DFT results

Task: estimate the the Bethe-Salpeter equation (on r²SCAN's bands, from G0W0's gap) result for monoclinic molybdic anhydride (MoO<sub>3</sub>) (space group C2/m) (gap: G0W0).
Answer: calculated energy of the lowest optically active exciton (with E<sub>g</sub> from G0W0) 4.35 eV

Q: What does the Bethe-Salpeter equation (on r²SCAN's bands, from G0W0's gap) give for monoclinic Na<sub>2</sub>MgNb<sub>4</sub>O<sub>8</sub> (sodium magnesium niobium oxide) (space group P2/m)?
A: The calculated energy of the lowest optically active exciton (with E<sub>g</sub> from G0W0) is 2.24 eV.

Q: What does the Bethe-Salpeter equation (on r²SCAN's bands, from G0W0's gap) give for calcite-type aluminium orthoborate (gap: G0W0)?
A: The calculated energy of the lowest optically active exciton (with E<sub>g</sub> from G0W0) is 8.83 eV.

Q: What does the Bethe-Salpeter equation (on r²SCAN's bands, from G0W0's gap) give for Tl3TmF6 (space group P21/c) (remark: 4f levels left out)?
A: The calculated energy of the lowest optically active exciton (with E<sub>g</sub> from G0W0) is 5.90 eV.